At the Boltzmann equation in r2SCAN+rVV10 level, Na₂AgSb [Cmcm] (temperature: 300) shows a mean lattice thermal conductivity at 300 K by the Boltzmann equation in r2SCAN of 1.40 W/(m K), a lattice thermal conductivity in its worst direction at 300 K by the Boltzmann equation in r2SCAN of 1.12 W/(m K), a ratio of the best direction's lattice thermal conductivity to the worst's at 300 K by the Boltzmann equation in r2SCAN of 1.67, a mean width of the phonons, as a share of their frequency, at 300 K by the Boltzmann equation in r2SCAN of 3.77 % and a share of the lattice thermal conductivity that is tunnelling between modes at 300 K by the Boltzmann equation in r2SCAN of 8.33 %.
At the Meep, on r2SCAN level, DyHf₄Hg₅ [Cmmm] shows a contrast of the mask's dense lines of 94.4 % and a mask's difference in best focus between two pitches of 10.6 nm.
At the PBE0 level, Sr2MgTeO6 [I4/m] shows a theoretical least direct gap of 5.47 eV, a density of 5.66 g/cm³ and an energy above competing phases of -53 meV/atom.
According to DFT-HSE06, BeB₂CN₄ [I-42m] (temperature: 300, grain: 20) has a lattice thermal conductivity in its best direction at 300 K by the Boltzmann equation in HSE06 of 625.14 W/(m K), a mean lattice thermal conductivity with one isotope of each element at 300 K by the Boltzmann equation in HSE06 of 770.27 W/(m K), a share of the heat-carrying phonons' scattering that is by four-phonon collisions at 300 K by the Boltzmann equation in HSE06 of 0.7 %, a free path beyond which half of the heat is carried at 300 K by the Boltzmann equation in HSE06 of 352.3 nm, a lattice thermal conductivity along a at 300 K by the Boltzmann equation in HSE06 of 608.58 W/(m K) and a lattice thermal conductivity along b at 300 K by the Boltzmann equation in HSE06 of 608.58 W/(m K).
According to Boltzmann equation in r2SCAN, Y₄C₃ [I-43d] (temperature: 300) has a mean lattice thermal conductivity at 300 K by the Boltzmann equation in r2SCAN of 3.89 W/(m K), a lattice thermal conductivity in its worst direction at 300 K by the Boltzmann equation in r2SCAN of 3.89 W/(m K), a ratio of the best direction's lattice thermal conductivity to the worst's at 300 K by the Boltzmann equation in r2SCAN of 1.00, a mean width of the phonons, as a share of their frequency, at 300 K by the Boltzmann equation in r2SCAN of 2.19 % and a share of the lattice thermal conductivity that is tunnelling between modes at 300 K by the Boltzmann equation in r2SCAN of 15.76 %.
According to DFT-r2SCAN, Li6TaSe4Br3 [R3] has a shear modulus of 9 GPa and a Young's modulus of 24 GPa.
At the DFT-PBEsol level, Sc₃P₂S [Immm] shows a phonon-limited resistivity at 300 K along the best direction of 12.81 μΩ cm, a ratio of the highest to the lowest resistivity by direction of 1.06, a phonon-limited resistivity at 77 K by Ziman's formula of 1.03 μΩ cm, a rise of the phonon-limited resistivity with temperature at 300 K of 0.411 % per K, a Drude lifetime of the electrons at 300 K of 18.0 fs and a plasma energy in PBEsol of 4.52 eV.
At the DFT-r2SCAN level, La₃As₂Se [Immm] (spin-orbit: if heavy) shows a phonon-limited resistivity at 300 K along the best direction in r2SCAN, with any correction for spin-orbit coupling of 21.08 μΩ cm, a ratio of the highest to the lowest resistivity by direction in r2SCAN, with any correction for spin-orbit coupling of 1.06, a phonon-limited resistivity at 77 K by Ziman's formula in r2SCAN, with any correction for spin-orbit coupling of 3.60 μΩ cm, a rise of the phonon-limited resistivity with temperature at 300 K in r2SCAN, with any correction for spin-orbit coupling of 0.356 % per K, a Drude lifetime of the electrons at 300 K in r2SCAN, with any correction for spin-orbit coupling of 17.0 fs and a plasma energy in r2SCAN, with any correction for spin-orbit coupling of 3.64 eV.